When Zr4NiGa in P4/mcc is calculated with PBEsol, the near-Fermi-level density of states (DOS, window half-width ≈ 0.4 eV) is 1.225 states/eV per atom, the elastic stiffness coefficient c11 is 172.7 GPa, the elastic stiffness coefficient c12 is 106.9 GPa, the elastic stiffness coefficient c13 is 92.48 GPa, the elastic stiffness coefficient c33 is 156.5 GPa and the elastic stiffness coefficient c44 is 23.77 GPa. We ran HSE12s on W incorporated on the Mo sublattice in MoSb₄V in Cm (sublattice concentration 1/6) and found that its near-Fermi-level density of states (DOS, window half-width ≈ 0.4 eV) is 0.305 states/eV per atom.